Calculated properties

InBi(102) (P4/nmm) covered by Pt(111) (Fm-3m) by r2SCAN+rVV10 => work of separation 2.31 J m-2, closest atomic contact across the interface 2.66 Å, contact potential Vc 1.63 eV
Al₀.₂₅Ga₀.₇₅As₀.₇₅P₀.₂₅/GaAsP (P fraction 0.25) on Al₀.₉₃₇₅Ga₀.₀₆₂₅As(001) by HSE06 + spin-orbit coupling => conduction band offset (second layer relative to the first layer) -0.154 eV, valence band offset (first layer relative to the second layer) -0.149 eV, calculated band gap of the first layer 1.771 eV, calculated band gap of the second layer 1.468 eV